Computed values

At the HSE06 with r2SCAN's spin-orbit shift level, a ZnPS3/MgPSe3 heterobilayer shows a calculated Eg(MgPSe3) of 3.04 eV and a calculated Eg(ZnPS3) of 3.43 eV. According to HSE06 with r2SCAN's spin-orbit shift, a BiOCl/MoSeTe heterobilayer has a calculated Eg(MoSeTe) of 1.59 eV and a calculated Eg(BiOCl) of 3.51 eV. According to HSE06 with r2SCAN's spin-orbit shift, a ZrSeS/Mo0.5W0.5S2 heterobilayer has a calculated Eg(Mo0.5W0.5S2) of 2.05 eV and a calculated Eg(ZrSeS) of 1.38 eV. At the HSE06 with r2SCAN's spin-orbit shift level, a MoTeS/MoSeTe heterobilayer (remark: unreliable, as it has next to no gap) shows a calculated Eg(MoSeTe) of 1.59 eV and a calculated Eg(MoTeS) of 1.49 eV.